Computed values

- CH3CH2CH2 adsorbed on C49 TiSi2(021) with Si termination (a < c < b setting): rev-vdW-DF2 net atoms-in-molecules (AIM) charge of the adsorbate -0.65 e, adsorption-induced work function change at a coverage of one adsorbate per 1.36 nm² -0.35 eV, harmonic ν_max of the adsorbate 3010 cm⁻¹
- bis(1-dimethylamino-2-propoxo)nickel adsorbed on bare Cu(111), molecular adsorption, coverage 0.67 nm⁻²: r²SCAN+rVV10 (remark: partly dissociated, with a bond stretched by over 18%) net QTAIM charge of the adsorbate -0.40 e, adsorbate-induced work-function shift, Δφ -1.72 eV, absolute Hirshfeld spin moment of the adsorbate 0.85 μB